First-principles data

clean W(110) vs. amorphous SiO2 with 4.1 OH/nm², initial uptake of tricarbonyl(trimethylenemethane)ruthenium after the inhibitor acetylacetone (enol) (100 Pa; a layer with a one-molecule gap in each cell wherever it stays), precursor pressure at the surface 10 Pa by transition-state theory on optB88-vdW//r2SCAN+rVV10 (no better than guessing on published processes) (remark: r2SCAN+rVV10 missed its lab check on sticking probabilities; first steps on ideal surfaces, not a film's selectivity; one patch of a glass that a learned potential made; the reference surface relaxed to a lower form; the slab has a lower form; this approach missed its lab check on selectivity; uptake on W(110) may be too high) -> log10 of the W(110)/SiO2 uptake rate ratio at 150 °C 4.6